Calculated properties

Q: What does rev-vdW-DF2 give for the surface reaction IrF5_ads → IrF4_ads + F_ads on single-crystal Ir(111) (remark: this method puts whole depositions too far uphill)?
A: The reaction energy (each species adsorbed separately) is -0.33 eV.

Task: estimate the RPBE//rev-vdW-DF2 result for *Rh(C2H5)Cl2 + *H → *RhCl2 + *C2H6 on Rh(111) (remark: this method puts whole depositions too far uphill).
Answer: reaction energy (each species adsorbed separately) -0.35 eV

Q: What does rev-vdW-DF2//r2SCAN+rVV10 give for the reaction Ru(dmbd)(CO)3 → Ru(dmbd)(CO)2* + CO* (Ru(dmbd)(CO)3 = tricarbonyl(2,3-dimethylbutadiene)ruthenium) at a full inhibitor layer of butanethiol (bound by BuSH → C4H9S* + ½ H2; 5.6 per nm²), less one molecule per cell, on clean TiN(100) (1.78 nm² surface unit cell) (remark: not checked against measurements; a spectator ligand has slipped on or left its metal; other bonds change too; the inhibitors move aside, over an unknown barrier; the reference layer relaxed to a lower form)?
A: The reaction energy (from the separated reactants to the adsorbed products) is 2.37 eV.

Task: estimate the rev-vdW-DF2 result for W(CH3)2* + H* → W(CH3)* + CH4* on Si-terminated tetragonal WSi2(112) (remark: this method puts whole depositions too far uphill).
Answer: reaction energy (each species adsorbed separately) 0.29 eV

Task: estimate the rev-vdW-DF2 result for the surface reaction CH3NHCH2_ads → CH3NHCH_ads + H_ads on single-crystal Mo(110) (remark: not checked against measurements).
Answer: reaction energy (each species adsorbed separately) -0.38 eV

Task: estimate the r2SCAN+rVV10//rev-vdW-DF2 result for the Langmuir–Hinshelwood step cyclo[CCHCH(O)CH2CH2CH](a) + O(a) → cyclo[CCCH2CH2CH(O)CH](a) + OH(a) over W(110) (remark: not checked against measurements).
Answer: reaction energy (each species adsorbed separately) 0.33 eV

Task: estimate the r2SCAN+rVV10 result for the ligand transfer F* + In(CH3)3 → CH3* + InF(CH3)2, which hands CH3 to a top Hf atom (originally bonded to 5 F and 1 O) on amorphous HfO2 with 6.7 F per nm² (1.19 nm² cell) (remark: not checked against measurements; one patch of a glass that a learned potential made; the ligand ends on another atom; the surface is metastable, as it has a lower form).
Answer: reaction energy (from the separated reactants to the separated products) 1.26 eV and desorption energy of the gaseous product 1.77 eV

Q: What does r2SCAN+rVV10 give for the reaction Cl* + SiMe3(NMe2) → NMe2* + SiMe3Cl (SiMe3(NMe2) = (dimethylamino)trimethylsilane) on Si(100)-(2×1), with one Cl on each dimer atom (1.18 nm² cell) (remark: not checked against measurements)?
A: The reaction energy (from the separated reactants to the adsorbed products) is -0.58 eV, the reaction energy (from the separated reactants to the separated products) is -0.30 eV and the desorption energy of the gaseous product is 0.28 eV.

Q: What does RPBE//rev-vdW-DF2 give for the surface reaction CH3CH2I_ads → C2H5_ads + I_ads on single-crystal Ru(0001) (remark: not checked against measurements)?
A: The reaction energy (each species adsorbed separately) is -1.32 eV.

Task: estimate the RPBE//r2SCAN+rVV10 result for the reaction aniline → C6H6N* + H* (by C-H scission) on bare WC(0001), ending in W (0.88 nm² surface unit cell) (remark: not checked against measurements).
Answer: reaction energy (from the separated reactants to the adsorbed products, with the surface annealed) -1.06 eV

Q: What does ωB97M-V//r2SCAN+rVV10 give for the reaction PH2(tBu) → C4H10P* + H* (by P-H scission, with the H going to the surface's O, opening one of the surface's Si-O bonds; PH2(tBu) = (tert-butyl)phosphine) on methylated amorphous SiO2 (a model of SiOCH), with 2.8 Si-CH3 and 1.4 OH per nm² (1.45 nm² cell) (remark: not checked against measurements; one patch of a glass that a learned potential made; the slab may have a lower form)?
A: The reaction energy (from the separated reactants to the adsorbed products) is 1.57 eV.

Task: estimate the HSE06-D3(BJ)//r2SCAN+rVV10 result for the etch step (*N)3SiF + COF2(g) → (*N)2SiF2 + *N(COF) (COF2 breaking the Si-N back bond) on amorphous Si3N4 with 4.3 F and 4.3 NH per nm² (at the Si that starts bonded to F at 1.58, N at 1.73, N at 1.77 and N at 1.80 Å, whose 1.77 Å bond breaks, 1.16 nm² cell) (remark: not checked against measurements; its edge-sharing tetrahedra may be unusually reactive; one patch of a glass that a learned potential made; one site of one small amorphous model; the surface is metastable, as it has a lower form).
Answer: reaction energy (from the separated reactants to the product) -1.20 eV

Task: estimate the optB88-vdW//rev-vdW-DF2 result for the reaction SiC* → C* + Si* on Ni-terminated δ-Ni2Si(100) (axes b < a < c) (remark: not checked against measurements; the surface itself rearranges).
Answer: reaction energy (each species adsorbed separately) -0.01 eV

Q: What does optB88-vdW//r2SCAN+rVV10 give for the reaction Co(CO)3(NO) → Co(CO)3* + NO* on pristine Cu(111) (0.88 nm² surface unit cell) (remark: not checked against measurements; a structure isn't fully relaxed)?
A: The reaction energy (from the separated reactants to the adsorbed products) is -0.83 eV.

Task: estimate the optB88-vdW//r2SCAN+rVV10 result for the reaction [C2H5O]* + Ru(EtCp)2 → EtCp* + [C2H5O]Ru(EtCp) (Ru(EtCp)2 = bis(ethylcyclopentadienyl)ruthenium) at a full inhibitor layer of ethanol (bound by EtOH + OH* → C2H5O* + H2O; 4.1 per nm²), less one molecule per cell, on amorphous TiO2 with 4.1 OH per nm² (1.46 nm² cell) (remark: not checked against measurements; one patch of a glass that a learned potential made; the separated products may be too high).
Answer: reaction energy (from the separated reactants to the separated products) 2.22 eV

Q: What does rev-vdW-DF2 give for the surface reaction Al(CH3)2ClF* → Al(CH3)2F* + Cl* on the Al-terminated γ-TiAl(110) surface (remark: this method puts whole depositions too far uphill)?
A: The reaction energy (each species adsorbed separately) is 0.19 eV.

Q: What does r2SCAN+rVV10 give for the reaction Si2H6(g) → Si2H5* + H* (dissociative adsorption) at the two atoms of one dimer (bare Si and bare Si) on clean Si(001)-2×1, with one Sb atom just under the site (2.36 nm² cell) (remark: not checked against measurements)?
A: The reaction energy (from the separated reactants to the product) is -2.37 eV and the reaction energy (from the separated reactants to the product, at the best site found) is -2.65 eV.

Q: What does rev-vdW-DF2//r2SCAN+rVV10 give for the reaction HfI4 → HfI3* + I* on pristine Co(0001) (0.84 nm² surface unit cell) (remark: not checked against measurements)?
A: The reaction energy (from the separated reactants to the adsorbed products, with the surface annealed) is -3.89 eV.

Task: estimate the optB88-vdW//rev-vdW-DF2 result for the reaction CCHCHC* → 2 CHC* on Ni(111) (remark: not checked against measurements).
Answer: reaction energy (each species adsorbed separately) 0.34 eV

Task: estimate the r2SCAN+rVV10//rev-vdW-DF2 result for the dissociation of adsorbed CH2NH into adsorbed CH2N and H on the Al/Ni-terminated NiAl(110) surface (remark: not checked against measurements).
Answer: reaction energy (each species adsorbed separately) -0.43 eV

Q: What does rev-vdW-DF2 give for surface decomposition of SiH2Cl2* to SiH2Cl* + Cl* on the Si termination of TiSi2(111) in the C54 phase (remark: not checked against measurements)?
A: The reaction energy (each species adsorbed separately) is -0.31 eV.

Task: estimate the rev-vdW-DF2 result for the reaction MoI2* + H* → MoI* + HI* on Mo/N-terminated β-Mo2N(001) (remark: this method puts whole depositions too far uphill; the program warned about an electronic state).
Answer: reaction energy (each species adsorbed separately) 2.21 eV

Q: What does optB88-vdW//rev-vdW-DF2 give for the reaction CH3Cl* → CH3* + Cl* on Si-terminated hexagonal MoSi2(10-11) (remark: not checked against measurements)?
A: The reaction energy (each species adsorbed separately) is -1.81 eV.

Task: estimate the RPBE//rev-vdW-DF2 result for BN* → B* + N* on Si-terminated NbSi2(10-12) (remark: not checked against measurements; the surface itself rearranges).
Answer: reaction energy (each species adsorbed separately) -0.04 eV